Calculated properties

Compound; System; Theory; Remark; EFS^seg, bulk CoSi interstitial site to TiN fracture surface (negative if bound) [eV]
interstitial C at the coincidence interface of B20 CoSi(001) with TiN(001); 1 solute per 0.77 nm², 4:9 surface unit cell match, twist angle 0°, TiN strain -2.4% and -2.4%; r2SCAN meta-GGA; "not checked against measurements; an idealized interface, with no sites tried inside the TiN; r2SCAN probably overstates its magnetism; the host has moments that may be an artifact; the interface was relaxed in a higher electronic state"; -2.15